[r2SCAN] Be2Ge2AsP3 (C2): largest linear electro-optic coefficient = 1.32 pm/V, max. electro-optic FOM (n³r) = 42.1 pm/V, highest n³r normalized by the relative permittivity in the field direction = 3.78 pm/V
[r2SCAN] Zn2In2O5 (R3m, #160): largest linear electro-optic coefficient = 1.52 pm/V, max. electro-optic FOM (n³r) = 13.9 pm/V, highest n³r normalized by the relative permittivity in the field direction = 0.71 pm/V
[r2SCAN] BaLaAlO4 (P212121, #19): largest linear electro-optic coefficient = 1.07 pm/V, max. electro-optic FOM (n³r) = 8.03 pm/V, highest n³r normalized by the relative permittivity in the field direction = 0.41 pm/V
[r2SCAN] AgCuGa2O4 (P-6m2, #187): largest linear electro-optic coefficient = 0.22 pm/V, max. electro-optic FOM (n³r) = 3.12 pm/V, highest n³r normalized by the relative permittivity in the field direction = 0.27 pm/V
[r2SCAN and r2SCAN+rVV10] ZnBeTe2 (R3m, #160): largest linear electro-optic coefficient = 1.92 pm/V, max. electro-optic FOM (n³r) = 38.9 pm/V, highest n³r normalized by the relative permittivity in the field direction = 4.19 pm/V
[r2SCAN] PrP3O9·3H2O (P-6, #174): largest linear electro-optic coefficient = 0.87 pm/V, max. electro-optic FOM (n³r) = 3.38 pm/V, highest n³r normalized by the relative permittivity in the field direction = 0.53 pm/V
[r2SCAN] Y2AlF9 (P-3m1, #164): largest linear electro-optic coefficient = 0.00 pm/V, max. electro-optic FOM (n³r) = 0.00 pm/V, highest n³r normalized by the relative permittivity in the field direction = 0.00 pm/V
[r2SCAN] BaMg3TiN4 (Cm, #8): largest linear electro-optic coefficient = 5.41 pm/V, max. electro-optic FOM (n³r) = 74.8 pm/V, highest n³r normalized by the relative permittivity in the field direction = 4.67 pm/V
[r2SCAN] SnTaV3O12 (R3c, #161): largest linear electro-optic coefficient = 8.22 pm/V, max. electro-optic FOM (n³r) = 57.4 pm/V, highest n³r normalized by the relative permittivity in the field direction = 3.77 pm/V
[r2SCAN] ordered Zr0.5Ti0.5O2 (P21212, #18): largest linear electro-optic coefficient = 11.7 pm/V, max. electro-optic FOM (n³r) = 153 pm/V, highest n³r normalized by the relative permittivity in the field direction = 1.81 pm/V
[r2SCAN] Ca3Sn2O7 (Cmc21, #36): largest linear electro-optic coefficient = 0.93 pm/V, max. electro-optic FOM (n³r) = 6.75 pm/V, highest n³r normalized by the relative permittivity in the field direction = 0.49 pm/V
[r2SCAN and r2SCAN+rVV10] Sr4GeTe5 (I4, #79): largest linear electro-optic coefficient = 12.1 pm/V, max. electro-optic FOM (n³r) = 204 pm/V, highest n³r normalized by the relative permittivity in the field direction = 9.39 pm/V